Computed values

Formula & Space group & System & Theory & Result \\
\hline
LaPdSbO$_6$ & P-31c & (0001) slab, terminated by a half-occupied layer of La, with 3 O beneath & r²SCAN & out-of-plane displacement of outer lanthanum atoms (positive away from the slab centre) -0.59 angstrom \\
La$_4$N$_2$Se$_3$ & C2/c & (101) slab, N-terminated, with LaSe beneath & r2SCAN+rVV10 & out-of-plane displacement of outer nitrogen atoms (positive away from the slab centre) -0.56 angstrom \\
K2Co(HPO3)2·2H2O & C2/m & (20-1) surface, ending in K over O & r2SCAN+U & out-of-plane displacement of outer potassium atoms (positive away from the slab centre) -0.31 angstrom \\
LaY$_2$Ni$_4$Zn$_2$ & C2/m & (010) slab, LaY$_2$Ni$_4$Zn$_2$-terminated, with LaY$_2$Ni$_4$Zn$_2$ beneath & r²SCAN & out-of-plane displacement of outer lanthanum atoms (positive away from the slab centre) 0.26 angstrom; out-of-plane displacement of outer nickel atoms (positive away from the slab centre) -0.17 angstrom; out-of-plane displacement of outer zinc atoms (positive away from the slab centre) -0.02 angstrom; out-of-plane displacement of outer yttrium atoms (positive away from the slab centre) 0.02 angstrom \\
SrZn$_2$Sn$_2$ & P2$_1$/m & (100) slab, Sn-terminated, with SrZnSn beneath & r²SCAN & out-of-plane displacement of outer tin atoms (positive away from the slab centre) 0.10 angstrom \\
CsCl-type FeSi & - & (110) slab, FeSi-terminated, with FeSi beneath & r²SCAN & out-of-plane displacement of outer iron atoms (positive away from the slab centre) -0.07 angstrom; out-of-plane displacement of outer silicon atoms (positive away from the slab centre) 0.07 angstrom \\
CoIr & I4$_1$/amd & (101) slab, Co-terminated, with Ir beneath & r²SCAN & out-of-plane displacement of outer cobalt atoms (positive away from the slab centre) -0.16 angstrom \\
Al$_2$GeS & I-42d & (110) slab, Al$_2$GeS-terminated, with Al$_2$GeS beneath & r²SCAN & out-of-plane displacement of outer aluminum atoms (positive away from the slab centre) -0.48 angstrom; out-of-plane displacement of outer sulfur atoms (positive away from the slab centre) -0.05 angstrom; out-of-plane displacement of outer germanium atoms (positive away from the slab centre) 0.47 angstrom \\
TaCrSi & P-62m & (10-10) surface, ending in Ta over Si & r²SCAN & out-of-plane displacement of outer tantalum atoms (positive away from the slab centre) -0.20 angstrom \\
LaTiGe$_3$ & P6$_3$/mmc & (10-10) slab, Ge-terminated, with La beneath & r²SCAN & out-of-plane displacement of outer germanium atoms (positive away from the slab centre) 0.01 angstrom \\
SrRu2Ge2 & I4/mmm & (103) surface, ending in Ru over Ge & r²SCAN & out-of-plane displacement of outer ruthenium atoms (positive away from the slab centre) -0.15 angstrom \\
MnFeSi & P-62m & (10-10) slab, Mn-terminated, with Si beneath & r²SCAN & out-of-plane displacement of outer manganese atoms (positive away from the slab centre) -0.09 angstrom \\
Sr2ScO3F & P4/nmm & (100) surface, ending in Sr2ScO3F over Sr2ScO3F & r²SCAN & out-of-plane displacement of outer scandium atoms (positive away from the slab centre) -0.05 angstrom; out-of-plane displacement of outer fluorine atoms (positive away from the slab centre) -0.47 angstrom \\
CaAg4 & I4/m & (110) surface, ending in Ag over Ag and Ca & r²SCAN & out-of-plane displacement of outer silver atoms (positive away from the slab centre) -0.13 angstrom \\
LaB2O4Cl & P-1 & (010) surface, ending in Cl over La, O and O & r²SCAN & out-of-plane displacement of outer chlorine atoms (positive away from the slab centre) 0.35 angstrom \\
K$_2$Fe(SO$_4$)F$_3$ & Pbcn & (010) slab, terminated by 2 O, with S, 2 O, 2 K, F and 2 F beneath & r2SCAN+U & out-of-plane displacement of outer oxygen atoms (positive away from the slab centre) -0.04 angstrom \\
Ca2BiVO6 & Cmc21 & (110) surface, ending in O over CaO & r²SCAN & out-of-plane displacement of outer oxygen atoms (positive away from the slab centre) -0.13 angstrom \\
Y$_3$CuGeS$_7$ & P6$_3$ & (10-10) slab, S-terminated, with S and Y beneath & r²SCAN & out-of-plane displacement of outer sulfur atoms (positive away from the slab centre) -0.03 angstrom \\
Ti2CrRh & P4/mmm & (001) surface, ending in half a plane of Rh over Ti & r²SCAN & out-of-plane displacement of outer rhodium atoms (positive away from the slab centre) -0.27 angstrom \\
fluorite-type HgF$_2$ & - & (111) slab, F-terminated, with Hg beneath & r²SCAN & out-of-plane displacement of outer fluorine atoms (positive away from the slab centre) 0.18 angstrom \\
Nb$_3$Au & Pm-3n & (100) slab, terminated by a half-occupied layer of Nb, with Nb$_2$Au beneath & r²SCAN & out-of-plane displacement of outer niobium atoms (positive away from the slab centre) -0.20 angstrom \\
chromatite (CaCrO$_4$) & - & (101) slab, Ca-terminated, with 2 O beneath & r²SCAN & out-of-plane displacement of outer calcium atoms (positive away from the slab centre) -0.33 angstrom \\
TiNbC$_2$ & R-3m & (10-14) slab, TiNbC$_2$-terminated, with TiNbC$_2$ beneath & r²SCAN & out-of-plane displacement of outer carbon atoms (positive away from the slab centre) 0.03 angstrom; out-of-plane displacement of outer titanium atoms (positive away from the slab centre) -0.11 angstrom; out-of-plane displacement of outer niobium atoms (positive away from the slab centre) -0.10 angstrom \\
GdBi2O4I & P4/mmm & (102) surface, ending in O over O and GdBi2I & r²SCAN & out-of-plane displacement of outer oxygen atoms (positive away from the slab centre) -0.32 angstrom \\